First-principles data

Formula, Space group, Functional, Remark, Net magnetic moment [μB/atom]
Mn3BSb, Pm-3m, r²SCAN, -, 2.13
KRu3Mo2O14, R-3m, r2SCAN+U, the magnetic order is undecided, 0.07
MoS2, P4_2/nmc, rev-vdW-DF2, -, 0.00
Hf3O5, P-1, r²SCAN, -, 0.00
LiGaSiSe4, I-4, HSEsol, -, 0.00
CaIr2O5, Pnma, r²SCAN, the magnetic order is undecided, 0.00
Na3Os5Pb2, P3m1, r²SCAN, -, 0.00
ZnFe2S4, Pc, r²SCAN, -, 0.00
K13Fe17O32, I-4, HSE06, the magnetic order is undecided, 0.08
BaV3Rh5, P-1, r²SCAN, -, 0.01
Ag2Mg2SiO5, P2_1/m, r²SCAN, -, 0.00
ZrN2O5, C2/m, r2SCAN+rVV10, -, 0.00